Computed values

DFT-PBEsol predicts that Rb2AgTaS4 in Fddd (remark: doubtful) has an electron effective mass of 1.96 m_e.
revPBE+D3(BJ) gives ordered Ba0.25Sr0.75SiN2 in No. 8 (biaxially strained by +3% in the (001) plane) an electron effective mass of 0.41 m_e.